DFT results

## amorphous HfO2 with 6.7 OH per 100 Å² of surface, reaction Hf(NMe2)4 → HfC8H24N4(H)* (in which the surface's O-H bond parts, with what it took from the surface in brackets; Hf(NMe2)4 = tetrakis(dimethylamido)hafnium) at a full inhibitor layer of benzotriazole (bound by benzotriazole + OH* → C6H4N3* + H2O; 4.2 per nm²), 1.19 nm² cell
rev-vdW-DF2//r²SCAN+rVV10 results
remark: not checked against measurements; a product has no bond to the surface, and might desorb; includes a rearrangement of the surface; one patch of a glass that a learned potential made; other bonds change too; the inhibitors move aside, over an unknown barrier
E(adsorbed products) − E(separated reactants): -0.78 eV

## clean TiN(100) surface, reaction [I]* + Ru(EtCp)2 → EtCp* + [I]Ru(EtCp) (Ru(EtCp)2 = bis(ethylcyclopentadienyl)ruthenium) at a full inhibitor layer of iodoethane (bound by EtI → C2H5* + I*; 1.7 per nm²), 1.78 nm² cell
rev-vdW-DF2//r²SCAN+rVV10 results
remark: not checked against measurements
energy of the separated products relative to the separated reactants: 1.99 eV